Computed values

| formula | symmetry | functional | result |
|---|---|---|---|
| La<sub>12</sub>Cu<sub>11</sub>CoO<sub>36</sub> | P-1 | r2SCAN+U | mass per unit volume 7.21 g/cm³ |
| Ti<sub>9</sub>Be<sub>4</sub>C<sub>9</sub> | R-3m | DFT (r2SCAN) | mass per unit volume 4.65 g/cm³; energy relative to competing phases 26 meV per atom; cohesive energy E<sub>c</sub> 6.51 eV atom⁻¹; density of states at the Fermi level 0.24 per eV per atom |
| Ba35GdGe15SiO4 | Pm | DFT (r2SCAN) | mass per unit volume 5.08 g/cm³; energy relative to competing phases 52 meV per atom; cohesive energy E<sub>c</sub> 3.58 eV atom⁻¹; density of states at the Fermi level 0.00 per eV per atom |
| zinc orthoperiodate | R3 | DFT (r2SCAN) | mass per unit volume 6.20 g/cm³; cohesive energy E<sub>c</sub> 3.30 eV atom⁻¹ |
| NaHf<sub>2</sub>N<sub>3</sub> | P-3m1 | DFT (r2SCAN) | mass per unit volume 9.28 g/cm³; cohesive energy E<sub>c</sub> 6.36 eV atom⁻¹ |
| LuYO<sub>3</sub> | P6<sub>3</sub>cm | DFT (r2SCAN) | mass per unit volume 7.18 g/cm³; cohesive energy E<sub>c</sub> 7.20 eV atom⁻¹ |
| LiBa<sub>4</sub>SbTe<sub>3</sub> | P3m1 | optB86b-vdW | mass per unit volume 5.04 g/cm³; energy relative to competing phases 18 meV per atom |
| K<sub>4</sub>Ag<sub>2</sub>Se | I-42d | r2SCAN+rVV10 | mass per unit volume 3.07 g/cm³; energy relative to competing phases 161 meV per atom; cohesive energy E<sub>c</sub> 2.21 eV atom⁻¹ |
| SrSnTe<sub>2</sub> | P4/mmm | DFT (r2SCAN) | mass per unit volume 5.44 g/cm³; energy relative to competing phases 30 meV per atom; cohesive energy E<sub>c</sub> 3.52 eV atom⁻¹ |
| Ba<sub>6</sub>Ti<sub>3</sub>Te<sub>2</sub>O<sub>18</sub> | Immm | DFT (r2SCAN) | mass per unit volume 6.19 g/cm³; energy relative to competing phases 34 meV per atom; cohesive energy E<sub>c</sub> 5.60 eV atom⁻¹ |
| HfCo<sub>2</sub>Ni<sub>6</sub>Pt<sub>19</sub>Ag<sub>6</sub>Au<sub>2</sub> | P-3m1 | DFT (r2SCAN) | mass per unit volume 16.58 g/cm³; cohesive energy E<sub>c</sub> 5.06 eV atom⁻¹; density of states at the Fermi level 0.516 per eV per atom |
| ZnBeTe<sub>2</sub> | P-4m2 | r2SCAN+rVV10 | mass per unit volume 5.43 g/cm³; energy relative to competing phases 18 meV per atom; cohesive energy E<sub>c</sub> 3.12 eV atom⁻¹ |